{"formula": "FeVF5", "sg": "#136", "xc": "r2SCAN+U", "heat of formation [eV/atom]": -2.9}